Simulation summary

Compound	System	Theory	Remark	Result
reaction RhCp(CO)2* + H* → Rh(CO)2* + CpH* on Rh(211) precovered with 11.2 H per nm²	in-plane cell area 1.78 nm²	optB88-vdW//rev-vdW-DF2	the same calculation in rev-vdW-DF2 missed its lab check on clean surfaces' barriers; an adsorbate's ring lies on the surface, and has nearly left its metal; the barrier may be too low, as DFT didn't follow the whole path; DFT didn't follow the whole path	ΔE‡ from the separately adsorbed reactants 0.79 eV
gallium(III) nitride	complex of calcium replacing gallium and fluorine replacing nitrogen, ground-state structure at each charge state q	r²SCAN	not checked against measurements	lowest eigenvalue of the elastic dipole tensor in charge state -1, with the Fermi level at the VBM (positive for lattice expansion) 10.4 eV; intermediate principal value of the elastic dipole tensor (positive = expansive) for charge state -1, Fermi level at the VBM 16.6 eV; largest principal elastic dipole component, q = -1, Fermi level referenced to and set at the VBM (positive sign for lattice dilation) 24.9 eV